Computed values

At the r2SCAN+D3(BJ)-ATM level, an InTaO4(100) slab (Cmmm, orthorhombic) (13.5 Å thick layer) shows a calculated band gap of 1.19 eV.

At the hybrid DFT (HSE06) level, a BaSrPtGe(11-20) slab (R3m, rhombohedral) (8.8 Å thick layer) shows a calculated band gap of 0.00 eV.

At the PBEsol+DMFT level, HfNbSn (I4/mmm, tetragonal) shows a calculated band gap of 0.00 eV.

According to HSEsol, the (100) surface of InSnBi (I4mm) (7.2 Å film) has a calculated band gap of 0.00 eV.

According to DFT (PBEsol), the (11-20) surface of TiSiC2 (P3m1) (9.7 Å film) has a calculated band gap of 0.95 eV.

According to DFT (r2SCAN), AlGa3S6 (Cm) has a calculated band gap of 3.14 eV.

At the DFT (LDA) level, NiPdPt6Ge4 (Pm, monoclinic) shows a calculated band gap of 0.00 eV.

At the DFT (PBEsol) level, a (110)-oriented film of BaInTaO5 (thickness t ≈ 11 Å (ordered-cell indices), Ca substitution at the outermost Ba sites) shows a calculated band gap of 2.65 eV.

At the DFT (PBEsol) level, Ga6AsP5 (R3, rhombohedral) shows a calculated band gap of 1.17 eV.

According to rev-vdW-DF2, SbH4I (P4/nmm, tetragonal) has a calculated band gap of 2.90 eV.

At the HSE12 level, a 2D sheet of InAlS2Se (Cmc21, orthorhombic) (1 layer thick) shows a calculated band gap of 3.41 eV.

At the DFT (r2SCAN) level, a Sr2Pt2Al3(100) slab (C2/m, monoclinic) (14.6 Å thick layer) shows a calculated band gap of 0.00 eV.